First-principles data

According to r²SCAN+SOC, O3Rh2(II) (remark: The undoped crystal's own electrons and holes change the coefficient by 10 μV/K or more up to 10¹⁸ per cm³ at 600 K and up to 10¹⁹ at 900 K, and the second set's often at heavier doping and lower temperature too. Those values, of which some even have their sign reversed, hang on the gap, and on giving electrons and holes the same relaxation time. r2SCAN usually makes a gap too narrow. HSE06 gives these bands a gap of 2.53 eV) has a undoped Seebeck coefficient with scattering by density of states (600 K) of -733 μV/K and a undoped Seebeck coefficient with scattering by density of states (900 K) of -515 μV/K.
According to r²SCAN+U, CrMnO8P2 (P21/m) (T = 300 K) has a lattice thermal conductivity of 10 W/(m K), an isotopically pure lattice thermal conductivity of 10 W/(m K), a lattice thermal conductivity in 100 nm grains of 6.0 W/(m K), a lattice thermal diffusivity of 4.3 mm²/s, an isochoric heat capacity of 2.41 MJ/(m³ K) and a heat capacity weighted anharmonic linewidth percent of frequency of 1.3.
At the r²SCAN+rVV10 level, Cs2Pt3S4 (Fmmm) (T = 600 K) shows a median speed (heat carriers along the worst direction) of 0.86 km/s and a median lifetime (heat carriers along the worst direction) of 12 ps.
According to DFT-r2SCAN, B11 AgTi (P4/nmm) (T = 300 K) has a median speed (heat carriers along the best direction) of 1.9 km/s and a median lifetime (heat carriers along the best direction) of 3.8 ps.
According to r²SCAN+SOC, p-type carriers in Se2Te (P21) (remark: The undoped crystal's own electrons and holes change the coefficient by 10 μV/K or more up to 10¹⁸ per cm³ at 900 K, and the second set's often at heavier doping and lower temperature too. Those values hang on the gap, and on giving electrons and holes the same relaxation time. r2SCAN usually makes a gap too narrow. HSE06 gives these bands a gap of 1.25 eV) has a Seebeck coefficient at 600 K (doping 1e+18 per cm³) of 589 μV/K, a Seebeck coefficient at 600 K (doping 1e+19 per cm³) of 393 μV/K, a Seebeck coefficient at 600 K (doping 1e+20 per cm³) of 208 μV/K and a Seebeck coefficient at 600 K (doping 1e+21 per cm³) of 63 μV/K.
According to DFT-r2SCAN, Ge4Ni3PdY2 (P-4m2) has a root mean square Fermi speed of 0.52 ×10⁶ m/s, a coupling weighted logarithmic mean phonon energy of 14 meV, a coupling weighted root mean square phonon energy of 17 meV, a lambda times mean square phonon energy of 130 meV², a phonon energy below which half of lambda lies of 15 meV and a highest phonon energy of 35 meV.
At the r²SCAN+rVV10 level, Cl12ReTe2 (P-1) shows a highest phonon frequency of 369 cm-1, a highest longitudinal phonon frequency at gamma of 368 cm-1, a mean phonon frequency of 167 cm-1, a Debye temperature of the mean phonon frequency of 321 K, a widest phonon gap of 74 cm-1 and a zero point energy of 31.1 meV/atom.
According to r²SCAN+rVV10, ordered Mg0.5Zn0.5Te (P3m1) (T = 300 K) has a cubic forces at classical thermal displacements percent of harmonic of 22, a four phonon percent of heat carrying phonons scattering of 21 and a tunnelling percent of conductivity of 0.00.
According to DFT-r2SCAN, AsMgO6Sb (P-31c) (T = 300 K) has a lattice thermal conductivity within one 100 nm grain (a) of 9.2 W/(m K), a lattice thermal conductivity within one 100 nm grain (b) of 9.2 W/(m K) and a lattice thermal conductivity within one 100 nm grain (c) of 3.9 W/(m K).
At the r²SCAN+rVV10 level, Ba3SeTe2 (P-3m1) (T = 600 K) shows a frequency below which heat is carried (50%) of 47 cm-1 and a frequency below which heat is carried (90%) of 83 cm-1.
At the DFT-r2SCAN level, As4Mg (P41212) shows a mean on site force constant (Mg) of 66 N/m and a mean on site force constant (As) of 152 N/m.
According to DFT-r2SCAN, H5K3Mn (I4/mcm) has a mean on site force constant (K) of 27 N/m, a mean on site force constant (Mn) of 160 N/m and a mean on site force constant (H) of 42 N/m.